We ran ωB97X-D3(BJ) on gaseous AlCl2(PH3)⁺ (singlet, cation of: dichloro(phosphine)aluminium) and found that its zero-point energy is 0.854 eV, its lowest harmonic wavenumber is 36 cm-1 and its highest harmonic wavenumber is 2565 cm-1.

We ran r2SCAN + T-matrix on substitutional Sn (Sn_C) in cubic diamond (C) (neutral) (remark: not checked against measurements) and found that its resonant phonon-scattering frequency is 6.4 THz.